Simulation summary

Li$_{7}$TaO$_{6}$ (space group R3, No. 146), chlorine dopant on an oxygen site (Cl$_{O}$), at (0.06, 0.35, 0.93) on the 9b Wyckoff position by r2SCAN with HSE06 band edges → unpaired electrons (charge +1) 0.00, unpaired electrons (charge 0) 1